Calculated properties

When Na2GeBr3Cl [Amm2, No. 38] is calculated with DFT-PBEsol (remark: doubtful: the cell and its end members may not have kept one structure), the mixing enthalpy with respect to Cmmm Na2GeBr4 and Cmmm Na2GeCl4 is 6.417 meV atom⁻¹.
When Na2GeBr2Cl2 [Cmmm, No. 65] is calculated with DFT-r2SCAN (remark: doubtful: the cell and its end members may not have kept one structure), the mixing enthalpy with respect to Cmmm Na2GeBr4 and Cmmm Na2GeCl4 is -10.28 meV atom⁻¹.
We ran RPA@r2SCAN on Na2GeBrCl3 [Amm2, No. 38] (remark: doubtful: the cell and its end members may not have kept one structure) and found that its mixing enthalpy with respect to Cmmm Na2GeBr4 and Cmmm Na2GeCl4 is -5.887 meV atom⁻¹.